DFT results

LiNaS (P4/nmm, No. 129)
functional: DD-RSH-CAM
calculated excess of the least direct gap over the band gap by DD-RSH-CAM: 0.00 eV

LiAlF4 (F-43m)
functional: DFT-r2SCAN
formation energy: -3.52 eV per atom